First-principles data

compound; space group; system; method; result
ferroelectric KDP (monobasic potassium phosphate); -; Si_P, on 1 of 4 sublattice sites; DFT (PBEsol); "net spin moment of the cell 1 μB; largest spin moment on one atom 0.210 μB"
Cs4Zn3CdAs4; I-42m; -; HSE06 hybrid DFT; volume 30.3 Å³/atom